## Al1 Ir1 Li1 Nb1 (F-43m), (110) surface, 4.3 Å thick
vdW-DF3-opt2 results
theoretical electronic band gap: 0.00 eV